Computed values

| crystal | space group | system | method | result |
|---|---|---|---|---|
| LiYS<sub>2</sub> | I4<sub>1</sub>/amd | neutral native Li interstitial, 32-atom simulation cell, with respect to the elemental phases | r²SCAN | defect formation energy 0.29 eV |
| MgLi<sub>2</sub>SiSe<sub>2</sub>S<sub>2</sub> | C2 | - | r²SCAN | v<sub>L</sub> (polycrystal) 4.964 km s⁻¹; transverse sound velocity v<sub>t</sub> of the polycrystalline aggregate 2.632 km s⁻¹; Debye temperature (elastic) 313.7 K |